Q: What does DFT (r2SCAN) give for the complex formed by the N self-interstitial and the N self-interstitial in wurtzite AlN [P6₃mc, hexagonal] (charge +2, Cs symmetry, atom: the other of the defect's two N, with 2 N and 1 Al as neighbours)?
A: The single-atom (Einstein) wavenumber (stiffest axis, with all other atoms held) is 1117 cm-1, the single-atom (Einstein) wavenumber (middle axis, with all other atoms held) is 984 cm-1 and the single-atom (Einstein) wavenumber (softest axis, with all other atoms held) is 462 cm-1.

Q: What does r²SCAN on r²SCAN+rVV10 geometries give for a Se atom (bonded to 2 H, and to Ir of the surface) of intact adsorbed H2Se on clean Ir(111) surface (coverage 0.98 per nm²) (remark: at best metastable, as a reacted form is lower)?
A: The Bader charge of Se (ground state) is 0.38 e, the Bader charge of Se (with the core hole, counting its charge) is 0.21 e and the adsorbate's gain of Bader electrons with the core hole (which overstates the charge transfer) is 0.73.

Q: What does r²SCAN+rVV10 on r²SCAN geometries give for an interstitial Mg solute atom in hydrogenated amorphous silicon carbonitride SiCN:H (21% H) (charge 0, mean over cells) (remark: not checked against measurements; the glass is a bond-switching model; the guest binds to a flaw of the glass in some cells; a lower path may be missing; the glass settles at the lowest site, which raises the barrier)?
A: The barrier to migrate 10 Å from its lowest site is 2.70 eV.

Q: What does RPBE//rev-vdW-DF2 give for the reaction HCOOH* → COOH* + H* on Rh(111) precovered with 1.9 acac per nm² (1.57 nm² cell, acac: acetylacetonate)?
A: The activation barrier from the adsorbed reactant is 0.70 eV and the reverse activation barrier from the separately adsorbed products is 1.32 eV.

Task: estimate the hybrid DFT (HSE06) result for the complex formed by Ga on the In site and C on the O site in bixbyite In₂O₃ [Ia3̄, cubic] (in its lowest form at each charge) (remark: not checked against measurements).
Answer: slope of the formation energy with tensile biaxial strain in the (001) plane (charge +4, Fermi level at the valence band top, minimum over orientations) -258 meV/%, slope of the formation energy with tensile biaxial strain in the (001) plane (charge +4, Fermi level at the valence band top, maximum over orientations) -70 meV/%, slope of the formation energy with tensile strain under uniaxial stress along [110] (charge +4, Fermi level at the valence band top, minimum over orientations) -121 meV/% and slope of the formation energy with tensile strain under uniaxial stress along [110] (charge +4, Fermi level at the valence band top, maximum over orientations) 12 meV/%

Task: estimate the RPBE on r²SCAN geometries result for Pd at an interstitial site in IrSi [Pnma, orthorhombic] (remark: not checked against measurements; it pushes an atom of Ir off its site).
Answer: solution energy (against bulk Pd) 1.60 eV

Q: What does r²SCAN+rVV10 on rescaled rev-vdW-DF2 geometries give for Zn in place of one Ru atom 4.2 Å below the Al/Ru-terminated RuAl(110) surface (remark: the same calculation in rev-vdW-DF2 missed its lab check on pure metals; the slab may have a lower magnetic state)?
A: The substitution energy (Zn taken from solid Zn, Ru returned to solid Ru) is 0.47 eV.

Q: What does harmonic transition-state theory on r²SCAN+rVV10//rev-vdW-DF2 give for the elementary step AlFI₃* → AlI₃* + F* on D0₂₃-type ZrAl₃(110) with Al termination (remark: the same calculation in rev-vdW-DF2 missed its lab check on barriers; DFT didn't follow the whole path)?
A: The log10 of the forward rate constant in s⁻¹ (200 °C) is 4.2, the log10 of the forward rate constant in s⁻¹ (300 °C) is 5.7, the log10 of the forward rate constant in s⁻¹ (400 °C) is 6.8 and the log10 of the backward rate constant in s⁻¹ (300 °C, per site at unit coverages) is -0.8.

Task: estimate the r²SCAN on HSE06 geometries result for the complex formed by a vacancy on the P sublattice and Si on the In site in zinc-blende InP [F4̄3m, cubic] (charge +1, spin 1/2, about Cs symmetry, nucleus: In with 3 P at 2.59 to 2.67 Å and 1 In at 3.22 Å, 4.13 Å from the atom with the most spin, mean of 2 alike).
Answer: net spin on the atom (in its Voronoi cell) 0.023 electrons

Q: What does DFT (r2SCAN) give for an In atom (bonded to 5 O; 3.59 Å from the defect) at interstitial H (charge -1; as a hydroxyl; nearest metals Ga at 2.4 Å, Zn at 2.4 Å, In at 2.7 Å, Ga at 3.0 Å and Ga at 3.0 Å) in amorphous oxide with a metal composition of In:Ga:Zn = 1:3:2 (remark: not checked against measurements; a learned potential made the glass; metals trap two of the electrons, and in HSE06 such forms are almost never as stable as charge +1; without the cell's charged background, about 0.2 eV higher per unit of positive charge; with the core hole its sign may differ)?
A: The initial-state In 1s binding-energy shift (relative to its element's mean in the defect-free film) is 0.35 eV and the initial-state In 1s binding-energy shift (relative to the same atom without the defect) is 0.01 eV.

Task: estimate the TASK result for a V_O–H complex near the SiO₂/polar GaN interface (2.5 Å into the amorphous SiO2 from interface 1, the Ga face, (0001), of GaN against SiO2) (remark: one site in one model; a metastable level in HSE06; the passivant doesn't stay bonded at the defect; the same calculation in HSE06 missed its lab check).
Answer: transition level above valence band of GaN (+1/0) 1.95 eV and transition level above valence band of GaN (0/-1) 1.82 eV

Task: estimate the HISS result for a •N≡Ga3 dangling bond with an added F, near the interface of HfO₂ on GaN(0001) (1.2 Å into the GaN from interface 2, the N face, (000-1), of GaN against HfO2) (remark: one site in one model; a lower structure may be missing; the passivant also bonds to other atoms; the passivant doesn't stay bonded at the defect; the defect moves or rebonds away from this site; the same calculation in HSE06 missed its lab check).
Answer: transition level above valence band of GaN (0/-1) 0.49 eV

Task: estimate the DFT (r2SCAN) result for P migration by the interstitial mechanism in NbAl3 [I4/mmm] (remark: not checked against measurements).
Answer: migration barrier for diffusion within the (001) plane (without zero-point energy) 0.70 eV and migration barrier for diffusion within the (001) plane (with zero-point energy) 0.68 eV

Q: What does RPBE give for germanium substituted for aluminum at the (101)[010] symmetrical tilt grain boundary in theta-CuAl₂ (one solute atom per 0.92 nm²) (remark: not checked against measurements; a lower structure of the clean boundary exists)?
A: The segregation energy from a substitutional site in bulk CuAl2 (negative if bound) (most stable site) is -0.01 eV.

Q: What does LAK on r²SCAN geometries give for InAlP₂, P-4m2 phase, with 3.12% of P replaced by O (6.8 × 10^20 cm^-3) (ordered alloy, periodic array of neutral dopants, at the undoped r2SCAN lattice, no spin-orbit coupling) (remark: not checked against measurements)?
A: The calculated mean energy of the lowest majority-spin impurity band in the gap (above the valence band edge) is 0.62 eV, the calculated bottom of the lowest majority-spin impurity band in the gap (above the valence band edge) is 0.52 eV, the calculated top of the lowest majority-spin impurity band in the gap (above the valence band edge) is 0.67 eV, the filling of the lowest majority-spin impurity band in the gap is 100 %, the share on O of the lowest majority-spin impurity band in the gap is 12 % and the share on O's neighbors of the lowest majority-spin impurity band in the gap is 41 %.

Task: estimate the DFT (PBEsol) result for a single Zr adatom at an A step (with a square microfacet) of Ti(0001) (remark: the same calculation in r2SCAN+rVV10 missed its lab check on metal adatoms).
Answer: adsorption energy at the step's foot, from the free atom (negative if bound) -6.647 eV

Q: What does hybrid DFT (HSE06) give for interstitial Pt in 3R-MoS2 [R3m] (with the pure elements as reservoirs) (remark: a lower state may be missing; a hybrid suits this metal reservoir poorly; not checked against measurements)?
A: The formation energy with Fermi level in mid gap is 1.78 eV, the most stable charge with Fermi level in mid gap is 0.00 e and the formation energy with Fermi level at valence band top (charge 0) is 1.78 eV.

Q: What does hybrid DFT (HSE06) give for a C dangling bond (backed by three Si, a C adatom over a second-layer C) with added F near the interface of nitrided SiO2 on the polar faces of 4H-SiC (0.4 Å into the amorphous SiO2 from interface 1, the Si face, (0001), of 4H-SiC against nitrided SiO2) (remark: one site in one model; the site was built around H, so may be tight; a lower structure may be missing; not checked against measurements)?
A: The passivation reaction energy (negative if exothermic) exchanging atoms with F2 molecules (Fermi level at mid-gap of 4H-SiC) is -3.24 eV and the passivation reaction energy (negative if exothermic) from HF, releasing 1/2 H2 (Fermi level at mid-gap of 4H-SiC) is -0.34 eV.

Q: What does optB88-vdW//rev-vdW-DF2 give for the reaction Ru(CH2CHCHCH2)(PhEt)* + O* → Ru(PhEt)* + CH2CHCHCH2O* on Ru(10-11) (PhEt: ethylbenzene) (remark: this method puts whole depositions too far uphill; an adsorbate's ring lies on the surface, and has nearly left its metal)?
A: The reaction energy (each species adsorbed separately) is 0.58 eV.

Q: What does PBEsol on HSE06 geometries give for Zn on the Ge site in rutile GeO₂ [P4₂/mnm, tetragonal] (charge +1, spin 3/2, about C2h symmetry, nucleus: O with 2 Ge at 1.93 to 1.95 Å and 1 Zn at 2.06 Å, with the most spin, mean of 2 alike) (remark: another electronic state than HSE06's; not a gapped ground state in this method)?
A: The isotropic ¹⁷O hyperfine coupling a is -8.05 MHz, the axial ¹⁷O hyperfine coupling b (A∥ = a + 2b) is -7.57 MHz, the quadrupole coupling eQVzz/h of ¹⁷O is 3.18 MHz and the net spin on the atom (in its Voronoi cell) is 0.464 electrons.

Q: What does DD-r²SCAN + one-dimensional multiphonon theory with HSE06 coupling give for Cr on the Mg site in MgO [Fm3̄m, cubic] (net spin 2 μB at charge +2 and 3 μB at charge +1) (remark: the carrier changes its orbital on the way; from an extrapolated curve; other routes probably dominate; such values missed their lab check badly, and real capture can be far faster)?
A: The direct multiphonon capture cross-section at 300 K (hole capture at charge +1) is 1.7e-22 cm².

Task: estimate the r²SCAN-D4//ωB97X-D3(BJ) result for the entrance-channel complex of the gas-phase In(NH₂)F₂ + NH₃ → In(NH₂)₂F + HF protolysis (singlet) (remark: not checked against measurements).
Answer: enthalpy at 298 K relative to the separated reactants -115.1 kJ/mol

Task: estimate the HSE06 on r²SCAN geometries result for CdSe:Ga (wurtzite, P6₃mc) with Ga replacing 2.78% of the Cd atoms (4.9×10²⁰ cm⁻³) (periodic array of neutral dopants, at the undoped r2SCAN+rVV10 lattice, no spin-orbit coupling) (remark: not checked against measurements).
Answer: Fermi level above the conduction band edge (undoped host with as many electrons in jellium) 1.124 eV

Q: What does PBEsol ΔSCF on r²SCAN+rVV10 geometries give for a surface Ti atom (bonded to 5 N, and to Al of the adsorbate; 0.2 Å below the adsorbate-free surface's top heavy atom) beside the adsorbed product of the step AlMe2(OiPr) → AlMe(OiPr)* + Me* on TiN(100) (clean surface) (coverage 0.86 per nm²) (remark: its lab check passed, but had no case like this; the program warned about the relaxation's electronic state; its calibration, in a metal, may not carry over; the product may have lower forms)?
A: The core-level Ti 2p3/2 binding energy (from the Fermi level, calibrated to one measured line) is 454.40 eV.

Task: estimate the r²SCAN ΔSCF on r²SCAN+rVV10 geometries result for a Cl atom (in AlCl; bonded to Al) of the adsorbed product of the step O-H* + O-AlMeCl* → (O)2AlCl* + CH4 (earlier: AlMe2Cl monomer binds at O-H and loses Me as CH4) on amorphous Ta₂O₅ bearing 4.7 OH groups per square nanometer (coverage 0.79 per nm²) (remark: its lab check passed, but had no case like this; one small patch, and a learned potential made the glass; the surface is metastable, as it has a lower form; the product may have lower forms).
Answer: core-level Cl 2p3/2 binding energy (from the vacuum level of the adsorbate-free surface, calibrated to one measured line) 204.22 eV

Q: What does hybrid DFT (HSE06) give for the complex formed by Y on the Zr site and La on the Zr site in ZrSiO₄ [I4₁/amd, tetragonal] (in its lowest form at each charge) (remark: not checked against measurements)?
A: The relaxation volume (charge +1, Fermi level at the valence band top) is 27.0 Å³ and the relaxation volume (charge +1, Fermi level at the conduction band bottom) is 31.4 Å³.

Q: What does hybrid DFT (HSE06) give for (V_N + H) near the interface of GaN(0001) with overlying Al₂SiO₅ (0.8 Å into the GaN from interface 2, the N face, (000-1), of GaN against Al2SiO5) (remark: one site in one model; includes a wider rearrangement of the stack; the passivant doesn't stay bonded at the defect; its depth differs with its charge; not checked against measurements)?
A: The binding energy (positive if bound) relative to a free H atom (charge +2 before and after) is 3.73 eV, the binding energy (positive if bound) relative to a free H atom (Fermi level at the VBM of GaN) is 4.12 eV and the binding energy (positive if bound) relative to a free H atom (Fermi level at mid-gap of GaN) is 2.83 eV.

Task: estimate the r²SCAN with semicore states result for an O atom (bonded to 3 In at 2.05 to 2.21 Å) in amorphous In-Ga-Zn oxide (In:Ga:Zn = 5:1:3) (defect-free, quenched sample 6) (remark: such values missed their lab check; a learned potential made the glass).
Answer: quadrupole coupling C_Q of ¹⁷O 5.90 MHz

Task: estimate the G0W0@ωB97X-D3(BJ)//ωB97X-D3(BJ) result for gaseous V(SH)3 (name: tris(sulfanyl)vanadium) (remark: not checked against measurements).
Answer: binding energy of occupied level 1 (counted from the highest, with levels of like energy grouped) 9.6 eV, binding energy of occupied level 2 (counted from the highest, with levels of like energy grouped) 9.6 eV, binding energy of occupied level 3 (counted from the highest, with levels of like energy grouped) 9.8 eV, binding energy of occupied level 4 (counted from the highest, with levels of like energy grouped) 9.8 eV, binding energy of occupied level 5 (counted from the highest, with levels of like energy grouped) 9.9 eV and binding energy of occupied level 6 (counted from the highest, with levels of like energy grouped) 10.2 eV

Task: estimate the DFT (r2SCAN) result for F-43m CdTe containing 2.3×10²⁰ cm⁻³ of Cl_Te defects (1.56% of Te sites) (periodic array of neutral dopants, at the undoped r2SCAN+rVV10 lattice) (remark: not checked against measurements).
Answer: mean linear lattice strain if the cell were freed 0.043 %, linear lattice strain per dopant density 1.89 Å³ and calculated change in the band gap from the dopants' lattice strain alone -0.004 eV

Task: estimate the LAK on r²SCAN geometries result for an O atom (bonded to 2 In and 1 Ga; 3.70 Å from the defect) at an O vacancy (charge +2; the missing O was bonded to 3 In and 1 Ga; nearest metals In at 2.4 Å, In at 2.5 Å, Ga at 2.7 Å, In at 2.7 Å and Ga at 3.2 Å) in amorphous In-Ga oxide (In:Ga = 1:1) (remark: such values missed their lab check; a learned potential made the glass; the structure isn't a minimum in HSE06).
Answer: quadrupole coupling C_Q of ¹⁷O 5.07 MHz

Q: What does PBE0-D3(BJ)/SMD//B3LYP-D4 with 12 explicit outer waters give for the substitution step from [WO(OH)₃(H₂O)₂] + H₄SiO₄ to [WO(H₃SiO₄)(OH)₂(H₂O)₂] + H₂O in water (ligand, in any protonation state: silicate) (remark: not checked against measurements, and ωB97M-V/SMD's mean absolute error on binding constants is 2.5 log units)?
A: The log10 of the equilibrium constant at 25 °C is 2.2.